With ωB97X-D3(BJ), we obtain for the transition state of the gas-phase protolysis Ta(CH3)3Cl2 + HCl → Ta(CH3)2Cl3 + CH4 (singlet path) an absolute frequency of the imaginary mode of 560 cm^-1 and a sum of Hirshfeld atomic charges Σq over the fragment from reactant 1 of 0.05 e.

With ωB97X-D3(BJ), we obtain for the transition state of the gas-phase oxidative addition WCp2 + HF → WHCp2F (on the triplet surface) an absolute frequency of the imaginary mode of 842 cm^-1, a sum of Hirshfeld atomic charges Σq over the fragment from reactant 1 of 0.42 e and a summed atomic spin populations Σρ_spin of the reactant 1 fragment of 1.83.

With ωB97X-D3(BJ), we obtain for the transition state of the gas-phase oxidative addition Ir(Me-amd)(CO)2 + SiH2Cl2 → IrH(Me-amd)(SiHCl2)(CO)2 (singlet path; Me-amd: N,N'-dimethylacetamidinate) an absolute frequency of the imaginary mode of 137 cm^-1 and a sum of Hirshfeld atomic charges Σq over the fragment from reactant 1 of 0.15 e.

With ωB97X-D3(BJ), we obtain for the WO2Cl2 + PH3 → WO2(PH2)Cl + HCl protolysis transition state in the gas phase (reaction path with 2S+1 = 1) an absolute frequency of the imaginary mode of 735 cm^-1 and a sum of Hirshfeld atomic charges Σq over the fragment from reactant 1 of -0.16 e.

With ωB97X-D3(BJ), we obtain for the transition state of the gas-phase silylation Pt(acac)2 + SiH2Cl2 → Pt(SiHCl2)(acac) + Hacac (singlet path, step 2 of 2; Hacac: acetylacetone (enol), acac: acetylacetonate) an absolute frequency of the imaginary mode of 70 cm^-1, a Pt–H bond length (additional bond between the reactants) of 1.55 Å, a Pt-H MBO (additional reactant–reactant bond) of 0.69 and a sum of Hirshfeld atomic charges Σq over the fragment from reactant 1 of 0.04 e.

With ωB97X-D3(BJ), we obtain for the transition state of the gas-phase insertion Pt(CH3)3Cp + SiF2 → Pt(SiF2CH3)(CH3)2Cp (singlet path) (remark: spin-contaminated) an absolute frequency of the imaginary mode of 127 cm^-1, a sum of Hirshfeld atomic charges Σq over the fragment from reactant 1 of 0.06 e and an absolute net spin population of the first-reactant fragment of 0.57.

Calculations on the transition state of the gas-phase protolysis Hf(N(CH3)2)4 + (CH3)3CNH2 → Hf((CH3)3CNH)(N(CH3)2)3 + HN(CH3)2 (reaction path with 2S+1 = 1) with ωB97X-D3(BJ) yield an absolute frequency of the imaginary mode of 1297 cm^-1, a Hf–H bond length (additional bond between the reactants) of 2.29 Å, a Hf-H MBO (additional reactant–reactant bond) of 0.14 and a sum of Hirshfeld atomic charges Σq over the fragment from reactant 1 of 0.02 e.

Calculations on the transition state of the gas-phase ligand exchange Mo(CH2CHCH2)Cp(CO)2 + BCl3 → MoCpCl(CO)2 + BCl2CH2CHCH2 (singlet pathway, elementary step 1 of 2) with ωB97X-D3(BJ) yield an absolute frequency of the imaginary mode of 193 cm^-1 and a sum of Hirshfeld atomic charges Σq over the fragment from reactant 1 of 0.50 e.

With ωB97X-D3(BJ), we obtain for the transition state of the gas-phase ligand exchange RuCl4 + SiH(CH3)3 → RuHCl3 + SiCl(CH3)3 (singlet path) an absolute frequency of the imaginary mode of 198 cm^-1, a Ru–Si bond length (additional bond between the reactants) of 3.07 Å, a Ru-Si MBO (additional reactant–reactant bond) of 0.15 and a sum of Hirshfeld atomic charges Σq over the fragment from reactant 1 of -0.17 e.

With ωB97X-D3(BJ), we obtain for the WCl6 + HBr → WBrCl5 + HCl protolysis transition state in the gas phase (reaction path with 2S+1 = 1) an absolute frequency of the imaginary mode of 400 cm^-1 and a sum of Hirshfeld atomic charges Σq over the fragment from reactant 1 of -0.09 e.

Calculations on the transition state for the protolysis reaction HfI4 + HN(CH3)2 → Hf(N(CH3)2)I3 + HI in the gas phase (reaction path with 2S+1 = 1) with ωB97X-D3(BJ) yield an absolute frequency of the imaginary mode of 88 cm^-1 and a sum of Hirshfeld atomic charges Σq over the fragment from reactant 1 of -0.03 e.

With ωB97X-D3(BJ), we obtain for the transition state of the gas-phase silylation Cu(dmap)2 + SiHCl3 → Cu(SiCl3)(dmap) + Hdmap (doublet path, step 1 of 2; Hdmap: 1-dimethylamino-2-propanol, dmap: 1-dimethylamino-2-propoxide) an absolute frequency of the imaginary mode of 1371 cm^-1, a sum of Hirshfeld atomic charges Σq over the fragment from reactant 1 of 0.28 e and a summed atomic spin populations Σρ_spin of the reactant 1 fragment of 1.00.